| Crystal | Space group | Method | Magnetization M [Bohr magnetons per atom] | experimental value |
|---|---|---|---|---|
| Rh4NiMg5 | P4/mmm, no. 123 | DFT (r2SCAN) | 0.00 | - |
| NpIn3F7 | Cm, no. 8 | r2SCAN+U | 0.27 | - |
| VGaRb2F6 | R-3m, no. 166 | r2SCAN+U | 0.20 | - |
| Mn2CoAl | P4mm | DFT (r2SCAN) | 0.41 | Mn2CoAl (inverse Heusler, F-43m): saturation moment per atom 0.5 μB |